Simulation summary

compound & system & method & remark & result \\
\hline
β-N4Si3 & iron-for-silicon substitution, net charge: -1, number of unpaired electrons: 5 & DFT (PBEsol) & its small supercell probably lowers the symmetry & on-site force constant of Fe (softest direction) 18.8 eV/Å²; on-site force constant of Fe (intermediate direction) 21.6 eV/Å²; on-site force constant of Fe (stiffest direction) 25.7 eV/Å² \\
a shorted capacitor of polar (Pca21) Hf0.5Zr0.5O2 (001) between W(110) electrodes & 8 cation planes thick, ordered alloy, bcc W strained to fit the film, abrupt single-domain model, polarization counted from cubic fluorite, with La in place of all the outermost cations and 1/2 O removed for each outermost cation at its top interface, polarized away from the top interface, at the interface that the polarization points away from & r2SCAN+rVV10 & not checked against measurements; the film reconstructed here & distance from the film's outermost cations to the electrode's first plane 3.21 Å; buckling of the electrode's first plane 0.43 Å; Bader charge of the nearer half of the electrode 1.68 e/nm²; mean Bader charge of the film's outermost O -1.20 e; greatest height of the film's O beyond its outermost cations 1.96 Å \\
SiH3F_ad → SiH3_ad + F_ad on δ-Ni2Si (100) (Ni-terminated, axes b < a < c) & - & harmonic transition-state theory on rev-vdW-DF2 & this method missed its lab check on barriers; it probably has a faster way to split; only an estimate, as no saddle converged & log10 of the forward rate constant in s⁻¹ (200 °C) 3.6; log10 of the forward rate constant in s⁻¹ (300 °C) 5.1; log10 of the forward rate constant in s⁻¹ (400 °C) 6.1; log10 of the backward rate constant in s⁻¹ (300 °C, per site at unit coverages) 7.0; log10 of the reaction probability per collision from the gas (300 °C) 0.0 \\
W monomer on Rh(111) & - & DFT (PBEsol) & the same calculation in r2SCAN+rVV10 missed its lab check on barriers & hopping diffusion barrier in the easiest direction 0.466 eV \\